First-principles data

[TASK on r²SCAN geometries] cubic BN (F-43m) containing 2.7×10²¹ cm⁻³ substitutional Si on N sites (3.12% site fraction), periodically repeated neutral impurity with 3m point symmetry, at the pure host's r2SCAN lattice constants, SOC not included (remark: not checked against measurements; another form is close in energy, and other methods may prefer it): computed average energy of the lowest minority-spin dopant band in the gap above the VB edge = 2.03 eV, computed lowest minority-spin in-gap impurity band, lower edge relative to the valence band maximum = 1.77 eV, computed upper edge of the lowest impurity band for minority spin in the forbidden gap relative to the valence-band top = 2.31 eV, electron filling of the lowest-energy minority-spin impurity band in the bandgap = 100 %, Si character of the lowest minority spin in-gap impurity band = 27 %, contribution from atoms neighbouring the Si impurity to the lowest-lying minority-spin defect band in the gap = 32 %